Compound  Space group  System  Theory  Remark  Result
B₃N₂P  I4̄m2, No. 119  (1 0 0) surface, 8.3 Å thick  HSE06  -  theoretical band gap Eg 1.0 eV
Cd6SeTe5  P1  Br substituting for Se, 1 in 4  r2SCAN  -  lattice constant a 4.630 Å; b lattice parameter 7.501 Å; c-axis lattice parameter 12.19 Å; mean distance between the dopant and its 4 nearest neighbours 2.958 Å; relative variation of the volume per atom 1.431 %
DyCd2  P6/mmm  -  PBEsol  -  net spin moment 1.6 Bohr magnetons per atom
RbLiO  Pnma, No. 62  (1 1 0) surface, 9.2 Å thick  WC  -  E_vac − E_CBM 0.4 eV
V₅Se₄  I4/m, No. 87  lead substitutional on vanadium (7-fold site), 1 of 15 replaced  HSE06  doubtful: it includes the strain energy of another functional's geometry  substitutional energy 3.3 eV
PtPdTe4  C2/m  (110) surface, 11.9 Å film  PBEsol  -  density of states N(E) averaged over approximately EF ± 0.2 eV 0.499 states/eV per atom
ZrTi₄Co  P4/mmm, No. 123  (1 1 0) surface, 4.2 Å thick  PBEsol  -  surface energy 1.8 J/m2
TaCrGe  -  (101̄0)-oriented film, approximately 12 Å thick, indexed in the ordered unit cell, with Zr on the outermost Ta sites  HISS  -  net spin moment 0.6 Bohr magnetons per atom
TaMo₃Se₈  P6̄m2, No. 187  bromine substitutional on selenium (site 4 of 4), 1 of 24 replaced  LDA  -  density of states N(E) averaged over approximately EF ± 0.4 eV 0.380 states/eV per atom
Zn₂Al₃  P3̄m1, No. 164  -  r2SCAN+SOC  -  density of states N(E) averaged over approximately EF ± 0.4 eV 0.340 states/eV per atom
Mn₄FeGe₃  P3̄1m, No. 162  -  HSEsol  -  density of states N(E) averaged over approximately EF ± 0.4 eV 0.292 states/eV per atom; spin polarisation near the Fermi level -21.02 %; maximum local spin moment 3.782 μ_B
Cr₃Fe₂Ir₄  Immm, No. 71  -  mBEEF  not the ground state; doubtful: it includes the strain energy of another functional's geometry  alloy formation enthalpy from the I4/mmm parent compounds Fe₅Ir₄ and Cr₅Ir₄ 9.765 meV/atom
lead telluride (PbTe)  P6₃/mmc, No. 194  (112̄0) surface, 13.5 Å thick  PBEsol  -  surface energy 0.3 J/m2
In₂AlTe₄  I4̄2m, No. 121  -  PBEsol  -  mean atomic volume 34 Å3/atom
WMoRu6  P-3m1  -  r2SCAN  -  mean atomic volume 14 Å3/atom
LaFe₂AlO₆  Imm2, No. 44  (1 0 0) surface, 5.6 Å thick  r2SCAN  -  net spin moment 1.0 Bohr magnetons per atom